First-principles data

With DFT-r2SCAN, we obtain for AlN: AlN with 1 C and 2 O added, and 2 N removed, structure 45cb59 an E − E_initial of -0.33 eV. Calculations on GdRhAl4Si2 (P4/mmm, #123) with DFT-r2SCAN yield a mean atomic volume of 17.6 Å³/atom. With DFT-r2SCAN, we obtain for NiCu2Be3 (P-3m1) a mean atomic volume of 9.3 Å³/atom. Calculations on MoS2 grown at 800 °C (anion share 0.7) with Nb at a doping level of 10^20.7 cm⁻³ with VASP (PBEsol) yield a base-10 logarithm of the hole concentration per cm³ of 20.70, an acceptor ionization energy EA of 0.0980 eV, a common logarithm of the solubility per cubic centimeter of 20.71 and a solute supersaturation Δμ of -0.00740 eV. Calculations on BaNiPb3 (I4mm) with r2SCAN+rVV10 yield a mean atomic volume of 27.6 Å³/atom. Calculations on Hf2WC3 (C2/m, #12) with DFT-r2SCAN yield a mean atomic volume of 11.6 Å³/atom. With r2SCAN+rVV10, we obtain for PbSb2O6 (P-31m, #162) a magnetic moment per atom of 0.00 Bohr magnetons per atom. With DFT-r2SCAN, we obtain for Si: silicon with 3 Si removed, in charge state −1, structure 7b7bd4 an E − E_initial of -1.11 eV. With DFT-r2SCAN, we obtain for Nb3Si (Pm-3m, #221) a formation enthalpy of -0.28 eV atom⁻¹. Calculations on K2LiBi (P63/mmc, #194) with HSE06+D3 yield a magnetic moment per atom of 0.00 Bohr magnetons per atom. With r2SCAN+rVV10, we obtain for ZnSO4·H2O (C2/c, #15) a formation enthalpy of -1.47 eV atom⁻¹. Measurements on ZnSO4·H2O (C2/c) find a formation enthalpy of -1304.5 kJ/mol for ZnSO4(H2O), or -1.5022 eV/atom (298 K). Calculations on BCT-ZnO with DFT-HSE06 yield a formation enthalpy of -1.52 eV atom⁻¹. Measurements on ZnO (wurtzite, P63mc) find a formation enthalpy of -83.17 kcal/mol.